{"formula": "normal Si-O bond in the near-interface region of SiO2 on Si-strained Si0.75Ge0.25(001)", "case": "0.6 Å into the Si0.75Ge0.25 from interface 1, total charge 0, reaction: Si-O + NH3 → Si-NH2 + H-O", "xc": "r2SCAN+rVV10", "remark": "one path at one site in one model; the bonds that change differ from those named; not checked against measurements", "ΔE_IS vs. neutral site + NH3(g) [eV]": 0.03, "ΔE_TS vs. neutral site + NH3(g) [eV]": 1.88, "E_FS relative to neutral site + NH3(g) [eV]": 1.63}